Calculated properties

- V2AlC (P63/mmc), Y on Al's site: r2SCAN meta-GGA magnetic moment of Y 0 μB, relaxation volume 12.5 Å³, shortest Y-V distance 2.81 Å, shortest Y-Al distance 2.95 Å